According to HSE06-D3(BJ)//r2SCAN+rVV10, the etch step (*O)2SiF(OH) + HF(g) + H2O(g) → (*O)SiF2(OH) + *OH + H2O(g) (HF breaking the Si-O back bond, with H2O as the proton's relay) on hydroxylated α-quartz SiO2(0001) surface with a geminal silanol density of 9.7 OH/nm² (1.44 nm² surface cell) (remark: not checked against measurements) has an initial-state coadsorption energy E_coads for both molecules (negative values indicate binding) of -0.95 eV, an overall reaction energy, separated reactants to separated products of 0.44 eV, an energy of the separated products relative to the separated reactants, at the most favourable site found of -0.22 eV and an energy of reaction from the isolated reactants to the adsorbed products, without desorption of -0.15 eV.